Within MS-B86bl, monoclinic Sn4PbCdSe6 [C2/m] (remark: doubtful: the gap is so narrow that the bands may be inverted) is found to have a m_h* (harmonic average over directions) of 0.169 m₀. ScIn3Se4Te2 [Cm] (on the lattice of ScSb3Se4Te2) was studied in r²SCAN+D3(BJ), where its m_h* (harmonic average over directions) equals 0.262 m₀.